Computed values

Within DFT-PBEsol, Hf4NiGe4 [#12] is found to have a modulus of rigidity (G) of 85 GPa and a modulus of elasticity of 216 GPa.

ullmannite-type PdSbS was studied in r²SCAN+rVV10, where its modulus of rigidity (G) equals 38 GPa and its modulus of elasticity equals 102 GPa.

Within r²SCAN+rVV10, L21 ScAu2Al is found to have a modulus of rigidity (G) of 24 GPa and a modulus of elasticity of 68 GPa.

Zr3Ni3Sb4 [#220] was studied in DFT-r2SCAN, where its modulus of rigidity (G) equals 69 GPa and its modulus of elasticity equals 176 GPa.

Cs6OBr4 [#167] was studied in r²SCAN+rVV10, where its modulus of rigidity (G) equals 8 GPa and its modulus of elasticity equals 19 GPa.

Tl2Te3 (dithallium tritelluride) [#15] was studied in r²SCAN+rVV10, where its modulus of rigidity (G) equals 11 GPa and its modulus of elasticity equals 28 GPa.

TaNb3In2C2 [#156] was studied in r²SCAN+rVV10, where its modulus of rigidity (G) equals 109 GPa and its modulus of elasticity equals 272 GPa.

Within DFT-r2SCAN, Ba7B4S13 [#15] is found to have a modulus of rigidity (G) of 20 GPa and a modulus of elasticity of 50 GPa.

Within DFT-r2SCAN, SrZnGe2 [#63] is found to have a modulus of rigidity (G) of 31 GPa and a modulus of elasticity of 79 GPa.

Within r²SCAN+rVV10, Zn3MoN4 [Pmn21] is found to have a modulus of rigidity (G) of 63 GPa and a modulus of elasticity of 168 GPa.

AgCdInSe3 [Cm] was studied in r²SCAN+rVV10, where its modulus of rigidity (G) equals 12 GPa and its modulus of elasticity equals 35 GPa.

AgAu4Sn [#5] was studied in DFT-r2SCAN, where its modulus of rigidity (G) equals 19 GPa and its modulus of elasticity equals 54 GPa.

Within r²SCAN+rVV10, Ba2Nb2TeO10 [#61] is found to have a modulus of rigidity (G) of 48 GPa and a modulus of elasticity of 121 GPa.

Within DFT (LDA), Zr4SiC3 [#194] is found to have a modulus of rigidity (G) of 139 GPa and a modulus of elasticity of 339 GPa.

Within r²SCAN+rVV10, CuGeON [#26] is found to have a modulus of rigidity (G) of 48 GPa and a modulus of elasticity of 119 GPa.

Gd2Ru2In [P4/mbm] was studied in DFT-r2SCAN, where its modulus of rigidity (G) equals 19 GPa and its modulus of elasticity equals 53 GPa.